α-GaN, defect pair of a Sn dopant on a Ga site and a Mn dopant on a Ga site (Sn_Ga–Mn_Ga), charge 0, spin 5/2, about C1 symmetry, nucleus: Sn with 4 N at 2.00 to 2.05 Å, part of the defect, 3.24 Å from the atom with the most spin; hybrid DFT (HSE06); net spin on the atom (in its Voronoi cell) 0.011 electrons; net s spin on the atom (in its PAW sphere) 0.003 electrons; net p spin on the atom (in its PAW sphere) 0.003 electrons; net d spin on the atom (in its PAW sphere) 0.005 electrons; net f spin on the atom (in its PAW sphere) 0.001 electrons
(CH3)3CNH2* → CH3C(CH2)(CH3)NH2* + H*, Ru(0001), 3.1 Me-amd nm⁻² precoverage, 1.59 nm² cell, Me-amd: N,N'-dimethylacetamidinate; harmonic transition-state theory on rev-vdW-DF2 (remark: this method missed its lab check on clean surfaces' barriers; may be too fast, as any rise to the separated fragments isn't counted); log10 of the forward rate constant in s⁻¹ (200 °C) -0.3; log10 of the forward rate constant in s⁻¹ (300 °C) 1.5; log10 of the forward rate constant in s⁻¹ (400 °C) 2.8; log10 of the reaction probability per collision from the gas (300 °C, if the layer doesn't block it) -11.7